DFT results

crystal & space group & functional & m$_e$* (2° from c*) [m₀] & m$_e$* (2° from [100]) [m₀] & effective electron mass in the b direction [m₀] \\
\hline
Na2CoV2O4F6·2H2O & P21/c & r2SCAN+U & 4.2 & 8.1 & 16 \\